When a neutral vacant bismuth site (Va_Bi) in BiN9 (No. 2) (40-atom cell) is calculated with r2SCAN+D3(BJ), the M_tot per cell is 3 μ_B and the maximum spin magnetic moment on a single atom is 0.226 μ_B.
When a manganese dopant on a tin site (Mn_Sn) in chalcopyrite Sb2SnZn (10% Mn) is calculated with r²SCAN (remark: doubtful: the moment doesn't fit the electron count, so bands are partly filled on this k-mesh), the M_tot per cell is 3.778 μ_B and the maximum spin magnetic moment on a single atom is 4.260 μ_B.
When a platinum dopant on an indium site (Pt_In) (site 2 of 2) in Cl6In2RbSc (No. 146) (1 in 6) is calculated with r²SCAN, the M_tot per cell is 1 μ_B and the maximum spin magnetic moment on a single atom is 0.622 μ_B.
We ran PBEsol on a lithium dopant on a palladium site (Li_Pd) in NiPdSr6 (No. 163) (1 in 4) (remark: doubtful: the moment doesn't fit the electron count, so bands are partly filled on this k-mesh) and found that its M_tot per cell is 1.629 μ_B and its maximum spin magnetic moment on a single atom is 0.126 μ_B.
We ran r2SCAN+D4 on a neutral gallium-on-phosphorus antisite defect (Ga_P) (next to 4 Ga) in Ga4InP4Sb (No. 44) (30-atom cell) (remark: doubtful: the moment doesn't fit the electron count, so bands are partly filled on this k-mesh) and found that its M_tot per cell is 0.794 μ_B and its maximum spin magnetic moment on a single atom is 0.084 μ_B.
When a neutral native chlorine interstitial (Cl_i) in BaCl6InLi (No. 149) (27-atom cell) is calculated with PBEsol, the M_tot per cell is 1 μ_B and the maximum spin magnetic moment on a single atom is 0.479 μ_B.
When Cu substituting for Hg in CdHgOSe (Pca21) (1 in 8) is calculated with HSE06, the M_tot per cell is 1 μ_B and the maximum spin magnetic moment on a single atom is 0.519 μ_B.
When a neutral vacant lithium site (Va_Li) in KLi2NaS2 (No. 99) (24-atom cell) is calculated with TASK, the M_tot per cell is 1.002 μ_B and the maximum spin magnetic moment on a single atom is 0.182 μ_B.
When a nickel dopant on a cobalt site (Ni_Co) in AuCoS2 (No. 166) (1 in 7) is calculated with PBEsol (remark: doubtful), the M_tot per cell is 0.173 μ_B and the maximum spin magnetic moment on a single atom is 0.069 μ_B.
We ran MS-B86bl on an antimony dopant on a silicon site (Sb_Si) in O2Si (No. 122) (1 in 16) and found that its M_tot per cell is 1 μ_B and its maximum spin magnetic moment on a single atom is 0.220 μ_B.
When a neutral vacant ruthenium site (Va_Ru) in NaO6RuSr2 (No. 14) (40-atom cell) is calculated with r2SCAN+rVV10, the M_tot per cell is 4 μ_B and the maximum spin magnetic moment on a single atom is 0.819 μ_B.
We ran PBE0-1/3 on a neutral Au vacancy in KAuSe2 (P4/mbm) (32-atom cell) (remark: doubtful) and found that its M_tot per cell is 0.000 μ_B and its maximum spin magnetic moment on a single atom is 0.000 μ_B.
We ran HISS on Cl substituting for Se (6-fold site) in SrCaMnSe3 (Cmcm) (1 in 18) (remark: not the ground state; doubtful: the run may have ended in a false, metastable or unconverged electronic or spin state) and found that its M_tot per cell is 31 μ_B and its maximum spin magnetic moment on a single atom is 4.506 μ_B.
When a germanium dopant on an oxygen site (Ge_O) in FeLa2LiO6 (No. 148) (1 in 24) is calculated with PBEsol (remark: not the ground state), the M_tot per cell is 14 μ_B and the maximum spin magnetic moment on a single atom is 2.926 μ_B.
When a neutral Zn vacancy in GdZnAsO (P4/nmm) (32-atom cell) is calculated with r²SCAN (remark: doubtful), the M_tot per cell is 55.78 μ_B and the maximum spin magnetic moment on a single atom is 6.914 μ_B.
We ran PBEsol on a nitrogen dopant on an oxygen site (N_O) (site 4 of 4) in MgO4Zn3 (No. 6) (12.5% N) and found that its M_tot per cell is 0.955 μ_B and its maximum spin magnetic moment on a single atom is 0.351 μ_B.
We ran HSE06 on an arsenic dopant on a sulfur site (As_S) in Ga2S2Te (No. 109) (1 in 12) (remark: doubtful) and found that its M_tot per cell is 0.000 μ_B and its maximum spin magnetic moment on a single atom is 0.000 μ_B.
We ran PBEsol on a neutral P vacancy in NaGeP (R3m) (48-atom cell) (remark: doubtful) and found that its M_tot per cell is 0.500 μ_B and its maximum spin magnetic moment on a single atom is 0.036 μ_B.
When a neutral H vacancy (2-fold site) in BaCa2Ti2H14 (I4/mmm) (38-atom cell) is calculated with r2SCAN+rVV10, the M_tot per cell is 1 μ_B and the maximum spin magnetic moment on a single atom is 0.468 μ_B.
When Ag substituting for Hg in Cu2HgO4 (I41/a) (1 in 4) is calculated with r2SCAN+D3(BJ)-ATM, the M_tot per cell is 1 μ_B and the maximum spin magnetic moment on a single atom is 0.353 μ_B.
We ran r²SCAN on S substituting for F in Cs2NaAlF6 (Fm-3m) (1 in 24) and found that its M_tot per cell is 1 μ_B and its maximum spin magnetic moment on a single atom is 0.638 μ_B.
When a manganese dopant on a silver site (Mn_Ag) (2-fold site) in AgS2Sb (No. 2) (1 in 8) is calculated with r²SCAN, the M_tot per cell is 4 μ_B and the maximum spin magnetic moment on a single atom is 4.256 μ_B.
When a molybdenum dopant on an arsenic site (Mo_As) (6-fold site) in monoclinic As2Te3 (12.5% Mo) is calculated with PBEsol+SOC, the M_tot per cell is 2.99 μ_B, the maximum spin magnetic moment on a single atom is 2.014 μ_B and the largest single-atom μ_orb (magnitude) is 0.004 μ_B.
We ran optB88-vdW on a neutral vacant germanium site (Va_Ge) (site 1 of 3) in GeSi (No. 187) (36-atom cell) (remark: doubtful) and found that its M_tot per cell is 0.378 μ_B and its maximum spin magnetic moment on a single atom is 0.029 μ_B.
When a neutral vacant scandium site (Va_Sc) (site 2 of 3) in AlN6Sc5 (No. 65) (24-atom cell) is calculated with MS1 (remark: doubtful: the moment doesn't fit the electron count, so bands are partly filled on this k-mesh), the M_tot per cell is 2.067 μ_B and the maximum spin magnetic moment on a single atom is 0.368 μ_B.
We ran BEEF-vdW on Ga substituting for Ta in ferroelectric LiTaO3 (R3c) (12.5% Ga) and found that its M_tot per cell is 2 μ_B and its maximum spin magnetic moment on a single atom is 0.466 μ_B.
We ran r2SCAN+D3(BJ)-ATM on a neutral vacant fluorine site (Va_F) in ClCsF2 (No. 12) (32-atom cell) and found that its M_tot per cell is 1 μ_B and its maximum spin magnetic moment on a single atom is 0.466 μ_B.
When a bismuth dopant on a tellurium site (Bi_Te) in Cs2Mn3Te4 (No. 72) (1 in 16) is calculated with r2SCAN+rVV10 (remark: not the ground state), the M_tot per cell is 59 μ_B and the maximum spin magnetic moment on a single atom is 4.584 μ_B.
When Na substituting for Ca (site 1 of 2) in Ca2CrN3 (P-1) (1 in 12) is calculated with MS-B86bl, the M_tot per cell is 1 μ_B and the maximum spin magnetic moment on a single atom is 0.510 μ_B.
When a neutral vacant phosphorus site (Va_P) (site 2 of 6) in Al2GaIn3P6 (No. 6) (24-atom cell) is calculated with TM (remark: doubtful), the M_tot per cell is 0.341 μ_B and the maximum spin magnetic moment on a single atom is 0.047 μ_B.
When a neutral vacant cesium site (Va_Cs) in Cl4Cs2I2Mo (No. 139) (36-atom cell) is calculated with BEEF-vdW, the M_tot per cell is 7 μ_B and the maximum spin magnetic moment on a single atom is 1.491 μ_B.
We ran M05-2X on Fe substituting for Co in HCoOCl (P63mc) (25% Fe) and found that its M_tot per cell is 13 μ_B and its maximum spin magnetic moment on a single atom is 3.759 μ_B.